DFT results

formula & system & method & remark & trap energy E$_T$ − E$_v$ in Al$_{0.25}$Ga$_{0.75}$N band-edge reference, vertical transition +3 → +2 [eV] & Franck-Condon shift in the final state of the +3 → +2 charge transition [eV] & mass-weighted atomic displacement on charge capture or emission, ΔQ (+3/+2) [amu^½ Å] \\
\hline
N-on-O substitution near the SiO$_2$/polar Al$_{0.25}$Ga$_{0.75}$N interfaces & interface 2 between Al$_{0.25}$Ga$_{0.75}$N (N face, (000$\bar{1}$)) and amorphous SiO$_2$, 1.2 Å into the SiO$_2$, 2 Si nearest neighbours & HSE06 hybrid DFT & one site in one model; one charge is only metastable; includes a wider rearrangement of the stack; not converged with the cell's size; this method missed its lab check; includes rebonding & 0.91 & 1.48 & 3.2 \\